At the DD-r²SCAN level, interstitial N in 3C-SiC (F-43m) (net spin 1 μB at charge +2 and 0 μB at charge +1) (remark: the spin is unsure; a lower electronic state was found; such values missed their lab check) shows a vertical PL energy, conduction band electron captured by the defect at q = +2 of 1.50 eV, an optical ionization energy (vertical) for electron detrapping from charge +1 of 2.53 eV, a vertical transition energy for radiative hole capture, initial charge state +1 of 0.08 eV and a vertical valence-band-to-defect transition energy, initial charge +2 of 1.10 eV. At the HISS level, a substitutional La impurity at the Hf site adjacent to a substitutional C impurity at the O site in monoclinic HfO2 (on the O site with 3 Hf neighbours at a mean 2.08 Å, net spin 1 μB at charge +2 and 2 μB at charge +1, in a metastable form at charge +2) (remark: it has rearranged away from the named sites; one charge is never the lowest (negative U); the host also self-traps holes; such values missed their lab check) shows a vertical transition energy for radiative hole capture, initial charge state +1 of 1.34 eV and a vertical valence-band-to-defect transition energy, initial charge +2 of 4.41 eV. At the HISS level, a substitutional As impurity at the O site in cubic In2O3 (net spin 0 μB at charge +5 and 1 μB at charge +4, in a metastable form at charge +5) (remark: it has rearranged away from the named sites; one charge is never the lowest (negative U); an unsure charge correction; the host also self-traps holes; such values missed their lab check) shows a vertical transition energy for radiative hole capture, initial charge state +4 of 0.27 eV.